At the r2SCAN meta-GGA level, double perovskite Ba₂HoRuO₆ shows a mean Ba on-site force constant of 88 N/m, a mean Ho on-site force constant of 261 N/m, a mean Ru on-site force constant of 555 N/m and a mean O on-site force constant of 169 N/m.

According to r²SCAN+U, Bi₂FeAlO₆ (R3, #146) has a mean Bi on-site force constant of 182 N/m, a mean Fe on-site force constant of 244 N/m, a mean Al on-site force constant of 263 N/m and a mean O on-site force constant of 175 N/m.

At the r2SCAN meta-GGA level, La5Pt2O12 (C2/m) shows a mean La on-site force constant of 180 N/m, a mean Pt on-site force constant of 678 N/m and a mean O on-site force constant of 160 N/m.

At the r2SCAN meta-GGA level, GdBiO4 (P21/c) shows a mean Gd on-site force constant of 197 N/m, a mean Bi on-site force constant of 432 N/m and a mean O on-site force constant of 171 N/m.

At the r2SCAN meta-GGA level, AgZn₂AlO₄ (I4̄2m, #121) shows a mean Ag on-site force constant of 71 N/m, a mean Zn on-site force constant of 153 N/m, a mean Al on-site force constant of 432 N/m and a mean O on-site force constant of 227 N/m.

According to r²SCAN+rVV10, TlNdTe₂ (R3̄m, #166) has a mean Tl on-site force constant of 25 N/m, a mean Nd on-site force constant of 90 N/m and a mean Te on-site force constant of 68 N/m.

According to r²SCAN+U, SrBiMnFeO6 (R3) has a mean Sr on-site force constant of 121 N/m, a mean Bi on-site force constant of 155 N/m, a mean Mn on-site force constant of 417 N/m, a mean Fe on-site force constant of 232 N/m and a mean O on-site force constant of 164 N/m.

According to r²SCAN+U, Tutton's salt Cs₂Mn(SO₄)₂·6H₂O has a mean Cs on-site force constant of 33 N/m, a mean Mn on-site force constant of 154 N/m, a mean H on-site force constant of 258 N/m, a mean S on-site force constant of 1222 N/m and a mean O on-site force constant of 433 N/m.

At the r²SCAN+rVV10 level, Cs₂SiSe₄ (C2/m, #12) shows a mean Cs on-site force constant of 26 N/m, a mean Si on-site force constant of 260 N/m and a mean Se on-site force constant of 115 N/m.

At the r2SCAN meta-GGA level, rhombohedral GdOF shows a mean Gd on-site force constant of 227 N/m, a mean O on-site force constant of 171 N/m and a mean F on-site force constant of 92 N/m.

According to r²SCAN+U, CdCo(AsO₄)(OH) (Pnma, #62) has a mean Cd on-site force constant of 123 N/m, a mean Co on-site force constant of 209 N/m, a mean H on-site force constant of 253 N/m, a mean As on-site force constant of 742 N/m and a mean O on-site force constant of 274 N/m.

At the r²SCAN+U level, Ba₂Ni₂ClF₇ (P2₁/m, #11) shows a mean Ba on-site force constant of 97 N/m, a mean Ni on-site force constant of 226 N/m, a mean Cl on-site force constant of 65 N/m and a mean F on-site force constant of 96 N/m.

At the r²SCAN+rVV10 level, ordered W₀.₇₅Mo₀.₂₅Se₁.₅S₀.₅ (P3m1, #156) shows a mean W on-site force constant of 385 N/m, a mean Mo on-site force constant of 366 N/m, a mean Se on-site force constant of 206 N/m and a mean S on-site force constant of 209 N/m.

According to r2SCAN meta-GGA, ZrOs (Pm3̄m, #221) has a mean Zr on-site force constant of 225 N/m and a mean Os on-site force constant of 214 N/m.

According to r2SCAN meta-GGA, InNbTeO₅(TeO₃) (Pca2₁, #29) has a mean In on-site force constant of 217 N/m, a mean Nb on-site force constant of 490 N/m, a mean Te on-site force constant of 416 N/m and a mean O on-site force constant of 214 N/m.

According to r2SCAN meta-GGA, β-Al₂TiO₅ (Cmcm, #63) has a mean Al on-site force constant of 315 N/m, a mean Ti on-site force constant of 451 N/m and a mean O on-site force constant of 274 N/m.